Computed values

compound  functional  remark  result
lone O2 molecule on free-standing graphene with an O_4-divacancy complex, i.e. 4 rim atoms replaced by O  r²SCAN+rVV10  r2SCAN+rVV10 missed its lab check on the few such cases measured; may not be converged; one such state, which may not be the lowest  energy of the chemisorbed state relative to the free gas molecule 0.41 eV
single H2O molecule + free-standing monolayer h-BN with a 4-atom pore (an N and its three first neighbours missing) and 6 rim atoms each terminated by one H  HSE06-D3(BJ) on r²SCAN+rVV10 geometries  r2SCAN+rVV10 missed its lab check on the few such cases measured; partly strain, at r2SCAN+rVV10's lattice constant  saddle-point energy for passage through the sheet, referenced to the gas phase 0.59 eV; permeation barrier height E(TS) − E(physisorbed) 0.95 eV